| Crystal | Space group | System | Functional | Remark | Result |
|---|---|---|---|---|---|
| SrIr4B4 | P42/n, no. 86 | - | r2SCAN | - | density of states at the Fermi energy including spin-orbit interaction 0.49 per eV per atom |
| CsSb4Cl13 | I-4, no. 82 | - | r2SCAN+rVV10 | - | DOS-weighted average of E − E_VBM over occupied Cl 3p states -1.66 eV |
| C8H20Cl2CoN4O4 | P-1, no. 2 | - | r2SCAN+rVV10 | - | θ_CW -0.42 K |
| CrTiO4 | P21/c, no. 14 | - | HSE06 | - | calculated direct gap E_g^dir 1.09 eV |
| NbS2 | R-3m, no. 166 | - | r2SCAN+rVV10 | - | atomic volume 21 A^3/atom |
| BaAg2GeS4 | I-42m, no. 121 | - | r2SCAN | - | average QTAIM atomic volume of Ag 22.1 Å³; average QTAIM atomic volume of Ba 26.4 Å³; average QTAIM atomic volume of Ge 12.5 Å³; average QTAIM atomic volume of S 26.6 Å³ |
| Y3RuZn2 | P4/mmm | - | r2SCAN | - | ρλ along the worst axis 14.2 ×10⁻¹⁶ Ω m² |
| Pb2TiO(SeO3)2ClF | P21, no. 4 | - | r2SCAN | - | electron DOS mass m_de 5.5 m_e; effective density of states for electrons at T = 300 K 3.2e+20 cm⁻³; E_CB2 − E_CB1 0.32 eV; hole effective mass m_p* 3.8 m_e; valence-band density-of-states effective mass 6.0 m_e; 300 K effective density of valence-band states N_V 3.7e+20 cm⁻³ |
| AmTe2O5Br | I4/mmm | - | r2SCAN+rVV10 | - | m_e* 8.90 m_e |
| Sc3Zr2Ag3 | Immm | - | r2SCAN | - | Re ε_r at 633 nm wavelength -5.0; ε_2 at 633 nm 15 |
| Y5SbS5 | C2/m, no. 12 | - | r2SCAN+rVV10 | - | bulk modulus 73 GPa |
| La4O3N | Cmmm, no. 65 | - | r2SCAN | - | bulk modulus 133 GPa |
| MoTe2 | Pmn21, no. 31 | - | r2SCAN+rVV10 | metallic, and in good metals electrons carry most of the heat | ratio of bulk to shear moduli (K/G) 2.58; longitudinal sound velocity 2.84 km s⁻¹; transverse speed of sound 1.43 km s⁻¹; average elastic wave velocity v_m 1.61 km s⁻¹; θ_D 161 K; minimum lattice thermal conductivity κ_min 0.36 W/mK |
| CuAlBrCl3 | P1 | - | r2SCAN+rVV10 | - | DOS-weighted average of E − E_VBM over occupied Cl 3p states -4.11 eV |
| Ac2AgIn3 | Cm | - | r2SCAN | - | average QTAIM atomic volume of Ac 29.2 Å³; average QTAIM atomic volume of Ag 27.3 Å³; average QTAIM atomic volume of In 30.5 Å³ |
| Tl2Sr(SeO3)2 | C2/m, no. 12 | - | HSE06 | - | calculated E_gap 3.3 eV |
| VPd12Al3 | P4/mmm, no. 123 | - | r2SCAN | - | net spin moment 0.0 μB/atom |
| Y5Ge2Bi2 | Cmce | - | r2SCAN+rVV10 | - | reflectance (λ = 450 nm) 38 %; reflectance (λ = 550 nm) 43 %; reflectance (λ = 633 nm) 45 %; reflectance (λ = 650 nm) 45 % |
| Y2PtAg | P21/m | - | r2SCAN | - | volume-normalised absorption cross-section of a small spherical particle in water over 400–700 nm 28 μm²/μm³; volume-normalised absorption cross-section of a small spherical particle in water over 700–1350 nm 6.0 μm²/μm³ |
| Y4Ga12Sn | Im-3m, no. 229 | - | r2SCAN | metallic, and in good metals electrons carry most of the heat | ratio of bulk to shear moduli (K/G) 3.27; longitudinal sound velocity 4.01 km s⁻¹; transverse speed of sound 1.87 km s⁻¹; average elastic wave velocity v_m 2.10 km s⁻¹; θ_D 231 K; minimum lattice thermal conductivity κ_min 0.59 W/mK |
| TiRhPt3 | C2/m, no. 12 | - | r2SCAN | - | formation energy from the elements -0.7 eV atom⁻¹ |
| VMn4Ga3 | P4/mmm, no. 123 | - | r2SCAN | - | atomic volume 14 A^3/atom |
| Cs2NpB2O7 | C2/c | - | r2SCAN | - | volume magnetization μ_0M 0.056 T |
| marcasite-type OsSb2 | - | recoil-free γ-ray resonance absorption by antimony-121 | r2SCAN | - | Sb Mössbauer shift δ (w.r.t. InSb) 0.45 mm/s; antimony nuclear quadrupole coupling e²Qq 10.15 mm/s; electric field gradient V_zz at Sb -23.2 ×10²¹ V/m²; (V_xx − V_yy)/V_zz at the Sb site 0.65 |
| AgBi6O4(AsO4)4 | P-1 | - | r2SCAN | - | depth of the other spin channel's band edge below the valence band maximum 0.27 eV; absolute difference between majority- and minority-spin CBM energies 2.87 eV |
| CaHf2TeO8 | Cmmm | - | r2SCAN | - | m_e* 0.73 m_e |
| GaOF | P41212 | - | r2SCAN | - | single-crystal elastic constant C11 82.8 GPa; single-crystal elastic constant C12 65.7 GPa; single-crystal elastic constant C13 124 GPa; single-crystal elastic constant C33 349 GPa; single-crystal elastic constant C44 57.5 GPa; single-crystal elastic constant C66 23.5 GPa |
| HfTiSe4 | C2/m, no. 12 | - | r2SCAN+rVV10 | - | NN Ti–Se separation 2.57 Å; NN Hf–Se separation 2.65 Å |
| VAu2 | Immm | - | r2SCAN | - | intraband plasma frequency 2.41 eV; square root of the mean-square Fermi velocity 2.73 ×10⁵ m/s; product of electrical resistivity ρ and carrier mean free path λ 28.8 ×10⁻¹⁶ Ω m²; lowest free-carrier plasma energy 2.08 eV; maximum plasma frequency 2.60 eV; electrical resistivity times electron mean free path (ρ·λ) for transport along the best axis 23.2 ×10⁻¹⁶ Ω m² |
| CoNi5Pt6 | Immm | - | r2SCAN | - | 3d-projected electron count per Co site in the occupied bands 7.6; centroid of the occupied Co 3d PDOS (E_F = 0) -2.77 eV; 3d-projected electron count per Ni site in the occupied bands 8.7; centroid of the occupied Ni 3d PDOS (E_F = 0) -2.07 eV; 5d-projected electron count per Pt site in the occupied bands 9.0; centroid of the occupied Pt 5d PDOS (E_F = 0) -3.73 eV |
| Sr3Cu4Ga4 | I-43m, no. 217 | - | r2SCAN | - | average Bader charge of Sr 1.31 e; average Bader charge of Cu -0.44 e; average Bader charge of Ga -0.55 e |
| Fe3F8·2H2O | P-1, no. 2 | - | r2SCAN+U shifted to the HSE06 gap | - | refractive index extrapolated to infinite wavelength 1.61; high-frequency relative permittivity 2.58; n at 589 nm 1.55; long-wavelength birefringence 0.140; Δn(589 nm) 0.137; direct absorption edge (α = 1 μm⁻¹) 1.34 eV |